NZr (Fm-3m), Cu dissolved, chemical potentials bounded by the elemental phases or spontaneous vacancy formation, competing compounds not considered / DFT-r2SCAN (remark: this method missed its lab check) / equilibrium activation energy of diffusion by Zr vacancies, from its most stable site (Zr-rich): 6.32 eV / equilibrium activation energy of diffusion by N vacancies, from its most stable site (Zr-rich): 3.01 eV / equilibrium activation energy of diffusion by Zr vacancies, from its most stable site (N-rich): 2.88 eV / equilibrium activation energy of diffusion by N vacancies, from its most stable site (N-rich): 8.43 eV